Computed values

When Co1 Er1 Si2 in Cmcm, No. 63 is calculated with r2SCAN, the superconducting temperature at other mu star without 4f moments (0.10) is 1.8 K and the superconducting temperature at other mu star without 4f moments (0.16) is 0.47 K.

When Cu1 In1 Sm1 in P$\bar{6}$2m, No. 189 is calculated with r2SCAN, the superconducting temperature at other mu star without 4f moments (0.10) is 0.00 K and the superconducting temperature at other mu star without 4f moments (0.16) is 0.00 K.

When Co1 Nd1 Si2 in Cmcm, No. 63 is calculated with r2SCAN, the superconducting temperature at other mu star without 4f moments (0.10) is 3.6 K and the superconducting temperature at other mu star without 4f moments (0.16) is 1.5 K.

When Tm1 Zn12 in I4/mmm, No. 139 is calculated with r2SCAN, the superconducting temperature at other mu star without 4f moments (0.10) is 0.00 K and the superconducting temperature at other mu star without 4f moments (0.16) is 0.00 K.

When Er1 In1 Pd1 in P$\bar{6}$2m, No. 189 is calculated with r2SCAN, the superconducting temperature at other mu star without 4f moments (0.10) is 3.5 K and the superconducting temperature at other mu star without 4f moments (0.16) is 1.8 K.

When Nd3Ga in Pm-3m is calculated with r2SCAN, the superconducting temperature at other mu star without 4f moments (0.10) is 13 K and the superconducting temperature at other mu star without 4f moments (0.16) is 11 K.

We ran r2SCAN on As2 Dy1 Ni4 in P4$_2$/mnm, No. 136 and found that its superconducting temperature at other mu star without 4f moments (0.10) is 0.00 K and its superconducting temperature at other mu star without 4f moments (0.16) is 0.00 K.

We ran r2SCAN on Al1 Au1 Ho1 in Pnma, No. 62 and found that its superconducting temperature at other mu star without 4f moments (0.10) is 1.4 K and its superconducting temperature at other mu star without 4f moments (0.16) is 0.44 K.

We ran r2SCAN on Al6 Pt1 Si4 Tb2 in R$\bar{3}$m, No. 166 and found that its superconducting temperature at other mu star without 4f moments (0.10) is 0.00 K and its superconducting temperature at other mu star without 4f moments (0.16) is 0.00 K.

We ran r2SCAN on Ir2 Nd5 in C2/c, No. 15 and found that its superconducting temperature at other mu star without 4f moments (0.10) is 3.3 K and its superconducting temperature at other mu star without 4f moments (0.16) is 1.8 K.

We ran r2SCAN on Ge2 Pd2 Sm1 in I4/mmm, No. 139 and found that its superconducting temperature at other mu star without 4f moments (0.10) is 1.5 K and its superconducting temperature at other mu star without 4f moments (0.16) is 0.46 K.

We ran r2SCAN on Ga1 Ni1 Tm1 in Pnma, No. 62 and found that its superconducting temperature at other mu star without 4f moments (0.10) is 1.1 K and its superconducting temperature at other mu star without 4f moments (0.16) is 0.28 K.

When Er2Rh3Si in R-3m is calculated with r2SCAN, the superconducting temperature at other mu star without 4f moments (0.10) is 1.5 K and the superconducting temperature at other mu star without 4f moments (0.16) is 0.42 K.

When Pr1 Zn5 in P6/mmm, No. 191 is calculated with r2SCAN, the superconducting temperature at other mu star without 4f moments (0.10) is 1.9 K and the superconducting temperature at other mu star without 4f moments (0.16) is 0.67 K.